Simulation summary

Crystal, Symmetry, Case, Method, Remark, Result
PtAgCu2, Pmm2, -, HSE03, -, "near-Fermi-level density of states (DOS, window half-width ≈ 0.2 eV) 0.258 states/eV per atom"
KAgC2N2, R-3m, -1% uniaxial strain along [1-100], DD-RSH-CAM, -, theoretical min. direct gap 7.269 eV
PtF₂, #136, -, DFT (PBEsol), "doubtful: a missing or small moment may come from starting with too little spin, or none", "near-Fermi-level density of states (DOS, window half-width ≈ 0.2 eV) 0.714 states/eV per atom"
SrMg2Ir4Si4, I-42m, "-3% uniaxial strain along [100], other dimensions held", vdW-DF-cx, -, "near-Fermi-level density of states (DOS, window half-width ≈ 0.4 eV) 0.375 states/eV per atom"
CdZn3Te4, I-42m, -, DFT (r2SCAN), -, bulk modulus 47 GPa
ZrV2S, Cmcm, on the lattice of ZrTi2S, optB88-vdW, -, theoretical band-gap energy 0.00 eV
Zr₃HfN₄, #12, +0.75% uniaxial strain parallel to [100], DFT (PBEsol), -, cell volume per atom 11.7 Å^3/atom
Ge₃Si₃N₈, #5, keeping the Sn₃Si₃N₈ lattice, hybrid DFT (HSE06), -, nearest-neighbor distance averaged over all atoms 1.834 angstrom; average Ge-site bond length (4 nearest neighbors) 1.936 angstrom
InAg₂Gd₂, #127, keeping the Gd₂Ni₂In lattice, HSEsol, -, "near-Fermi-level density of states (DOS, window half-width ≈ 0.2 eV) 0.452 states/eV per atom; spin polarisation of the electronic states near the Fermi level -11.16 %; largest local magnetic moment (spin contribution) 7.181 μ_B"
Si3As4, P-43m, "-4.5% uniaxial strain along [111], other dimensions held", PET-MAD-S 1.6 (machine-learned potential), -, ΔE vs. the undeformed cell 19.50 meV per atom; uniaxial stress σ (positive in tension) -6.502 GPa
In₃KI₄, #65, -, SevenNet-0 (machine-learned potential), without LO-TO splitting, ω_max(Γ) 88 1/cm
cubic VSrO₃, -, +4.5% shear deformation between [110] and [001], DFT-LDA, "doubtful: the k-mesh, or the interpolation on it, may be too coarse", total magnetic moment per atom 0.06 μB per atom
SnFeNa₂Se₄, #82, -, DFT (r2SCAN), not the ground state, total magnetic moment per atom 0.00 μB per atom
LaCuO3, R-3c, -1% uniaxial strain along [0001], hybrid DFT (HSE06), -, theoretical band-gap energy 0.00 eV
CSe2, P42/mnm, at 3 GPa, CHGNet 0.3.0+D3(BJ) (machine-learned potential), -, cell volume per atom 22.7 Å^3/atom
HfAg₂Cl₆, #148, -, DFT-LDA, -, polycrystalline shear modulus in the Voigt-Reuss-Hill approximation 10.59 GPa; polycrystalline Young's modulus (Hill) 28.79 GPa; elastic stiffness constant C11 50.22 GPa; elastic stiffness constant C12 28.08 GPa; elastic stiffness constant C13 25.12 GPa